First-principles data

| Compound | Space group | Case | Theory | Remark | Result |
|---|---|---|---|---|---|
| Fe7Ni2Mg3O15F | R3m, no. 160 | - | HSE06 | - | calculated Eg (direct) 2.65 eV |
| SnMgAg2Se4 | I-42m, no. 121 | - | HSE06 | - | calculated Eg (direct) 1.02 eV |
| Mg5Mn3O8 | R-3m | - | r2SCAN+U | - | bulk modulus B 163 GPa |
| NiCo3U5 | P3m1, no. 156 | - | r²SCAN | the magnetic order is undecided | largest local moment 1.02 Bohr magnetons; saturation magnetization 0.39 T; absolute DOS spin polarization at EF 33 % |
| In3YSr2Ge2O12 | I4_1/acd, no. 142 | no spin | r²SCAN | - | V/N 13.6 Å3/atom |
| GaInCuAgS4 | I-4, no. 82 | - | HSE06 | - | calculated Eg (direct) 1.60 eV |
| CrFeGe | I4/mmm | - | r²SCAN | - | largest local moment 3.21 Bohr magnetons; saturation magnetization 0.00 T; absolute DOS spin polarization at EF 0.00 %; energy of the lowest non-ferromagnetic order relative to the ferromagnetic state -68 meV per magnetic atom |
| tetragonal bismuth cobaltite | P4mm, no. 99 | - | HSE06 | - | calculated Eg (direct) 3.24 eV |
| GaLi2Ge | P-3m1, no. 164 | - | GGA-PBEsol | - | V/N 16.3 Å3/atom |
| ZrRaF6 (100) | Fm-3m, no. 225 | - | r²SCAN | - | VBM depth below vacuum 9.17 eV |
| Ga3AgAs2Se2 | P-4m2, no. 115 | - | r²SCAN | - | bulk modulus B 64 GPa |
| AlMn2C | P6_3/mmc, no. 194 | - | GGA-PBEsol | - | shear elastic modulus 103 GPa; Young's modulus of elasticity 260 GPa |
| Pt3Fe4O12 | P6_3/mmc, no. 194 | - | r2SCAN+U | - | E_f -1.10 eV per atom |
| Mo6AgC | Amm2 | - | r²SCAN | - | V/N 14.7 Å3/atom |
| Al5Mo | P6_322, no. 182 | - | r²SCAN | - | shear elastic modulus 106 GPa; Young's modulus of elasticity 251 GPa |
| InRbGeCl6 | P2_1, no. 4 | - | r²SCAN | - | calculated energy band gap 3.06 eV |